crystal & space group & theory & compression modulus [GPa] \\
\hline
Mn3SeTe2 & P-3m1 & MACE-MPA-0 (machine-learned potential) & 47 \\